[r2SCAN with HSE06 band edges] strontium tungstate [P4/nbm, #125], substitutional carbon on the oxygen site: number of unpaired electrons in the -2 charge state = 0.00